Calculated properties

O16Ti3V10 in R-3m was studied in r²SCAN+U, by a search for non-collinear orders, where its M_tot (noncollinear) equals 0.00 μB per formula unit.
O12Os3TaTl4 in C2 was studied in r²SCAN+rVV10, by a search for non-collinear orders, where its M_tot (noncollinear) equals 0.00 μB per formula unit.
As2CuFeMg in P3m1 was studied in r²SCAN, by a search for non-collinear orders, where its M_tot (noncollinear) equals 0.00 μB per formula unit.
Within r²SCAN, by a search for non-collinear orders, Ba(O2)3 in C2/c is found to have a M_tot (noncollinear) of 4.00 μB per formula unit.
Fe4Mg3MnMo4O16 in C2/m was studied in r²SCAN+U, by a search for non-collinear orders, where its M_tot (noncollinear) equals 8.94 μB per formula unit.
Within r²SCAN+U, by a search for non-collinear orders, Fe6GaIn3MnO18Ti in P3 is found to have a M_tot (noncollinear) of 5.00 μB per formula unit.
CrMn3O6 in Ia-3 was studied in r²SCAN+U, by a search for non-collinear orders, where its M_tot (noncollinear) equals 0.00 μB per formula unit.
Fe3LaO6 in C2 was studied in r²SCAN, by a search for non-collinear orders, where its M_tot (noncollinear) equals 0.00 μB per formula unit.